Calculated properties

formula & system & method & remark & +1/0 transition energy with respect to the valence-band top of monoclinic HfO2 [eV] & 0/-1 transition energy with respect to the valence-band top of monoclinic HfO2 [eV] \\
\hline
interstitial H near the interface of monoclinic HfO2(001) on amorphous SiO2 & 0.2 Å into the amorphous SiO2 from interface 2, bonded to 1 O at charge +2, bonded to 1 Hf + 1 Si at charge -1 & r2SCAN meta-GGA & one site in one model; a metastable level in HSE06; includes a wider rearrangement of the stack; its rebonding leaves an atom further out short of a bond; the H stays a proton, with its electrons on the stack's own atoms; the same calculation in HSE06 missed its lab check & 3.84 & 2.77 \\